DFT results

[PBE] Ba3Ti2SnO9 (Cm): formation energy from the elements = -2.82 eV/atom
[Stillinger-Weber (force field)] MoS2, two-dimensional (2D) nanosheet, at the lattice parameters of MoSe2: wavenumber of the lowest-lying optical phonon at the Brillouin zone centre (negative if imaginary) = 260.7 cm-1
[r2SCAN] ordered W0.75Mo0.25O3 (I4mm, #107), external pressure of 6 GPa (remark: doubtful): effective mass of electrons = 0.26 m0
[EAM (force field)] Co2AgTi (P-6m2): volume = 14.4 Å³/atom